First-principles data

BaMg₂B₂O₆ [No. 70] / r²SCAN / average volume per atom: 13.7 A^3/atom
MnRe [No. 221] / r²SCAN / shear modulus: 87 GPa / E-modulus: 231 GPa